Computed values

PBEsol run on (1 0 0) CsHg2GaSe4 surface (No. 23), film thickness 13.3 Å finished: surface energy = 0.32 J/m2